Computed values

Q: What does PBE0-D3(BJ) give for the gas-phase reaction AlMeCl2(NHMe2) → AlMeCl2 + HNMe2?
A: The Al-N bond distance to the departing ligand in the reactant complex is 2.019 Å, the summed Wiberg-Mayer bond order to the departing ligand is 0.41, the relaxed force constant of the dissociating bond is 134 N/m, the Q_Bader(L), L = leaving ligand, reactant geometry is 0.03 e and the electronic bond dissociation energy without fragment relaxation is 200 kJ/mol.

Q: What does PBE0-D3(BJ) give for the gas-phase reaction AlMe(NH2)2 → AlMe(NH2) + NH2?
A: The Al-N bond distance to the departing ligand in the reactant complex is 1.774 Å, the summed Wiberg-Mayer bond order to the departing ligand is 0.91, the relaxed force constant of the dissociating bond is 381 N/m, the Q_Bader(L), L = leaving ligand, reactant geometry is -0.82 e and the electronic bond dissociation energy without fragment relaxation is 448 kJ/mol.

Task: estimate the PBE0-D3(BJ) result for the gas-phase reaction AlCl2(NHMe) → AlCl2 + NHMe.
Answer: Al-N bond distance to the departing ligand in the reactant complex 1.747 Å, summed Wiberg-Mayer bond order to the departing ligand 0.93, relaxed force constant of the dissociating bond 428 N/m, Q_Bader(L), L = leaving ligand, reactant geometry -0.77 e and electronic bond dissociation energy without fragment relaxation 412 kJ/mol